crystal  case  functional  remark  +3/+1 trap level above the GaAs valence band edge [eV]  +2/+1 trap level above the GaAs valence band edge [eV]
V_As with 2 H added near the interface of Al$_2$O$_3$ on Ga-terminated GaAs(001)  1.7 Å into the GaAs from interface 1, the upper cation-terminated (001) face of GaAs against Al2O3  DFT (r2SCAN)  one site in one model; one charge is only metastable; the passivant doesn't stay bonded at the defect; the defect moves or rebonds away from this site; includes a wider rearrangement of the stack; its depth differs with its charge; the same calculation in HSE06 missed its lab check  -0.70  -1.56